InY2P3 (P-6m2, No. 187) / GGA-PBEsol / ΔHf -0.9 eV atom⁻¹
HfVSi8C10 (Cm) / GGA-PBE / ΔHf -0.1 eV atom⁻¹
TaPtSe4 (P2/m) / r²SCAN+D3(BJ) / ΔHf -0.6 eV atom⁻¹
15R-ZnS (R3m) / GGA-PBEsol / ΔHf -0.8 eV atom⁻¹ [measured: ZnS (phase not stated): formation enthalpy = -205.6 kJ/mol (298 K)]
MoTi2NbS8 (P-6m2, No. 187) / PBE+D3(BJ) / ΔHf -1.2 eV atom⁻¹
Fe2Ca2OS2F2 (I4/mmm, No. 139) / GGA-PBEsol / ΔHf -2.1 eV atom⁻¹
W3HfC4 (P-43m, No. 215) / PET-OMAD-S (machine-learned potential) / ΔHf 0.3 eV atom⁻¹
anti-CdI2-type Ta2C / r²SCAN (remark: doubtful: it includes the strain energy of another functional's geometry) / ΔHf -0.7 eV atom⁻¹ [measured: formation enthalpy = -208.4 kJ/mol, or -0.71985 eV/atom (298.15 K)]
Zn3GeTe (Pmmm, No. 47) / LDA / ΔHf 0.2 eV atom⁻¹
PaYO4 (I4_1/amd, No. 141) / r²SCAN / ΔHf -4.0 eV atom⁻¹
W3CrRb2O12 (C2/m, No. 12) / PBE+U / ΔHf -2.2 eV atom⁻¹
SiC (P3m1, No. 156) / SevenNet-0 (machine-learned potential) / ΔHf -0.3 eV atom⁻¹ [measured: SiC (phase not stated): formation enthalpy = -15 kcal/mol (298 K)]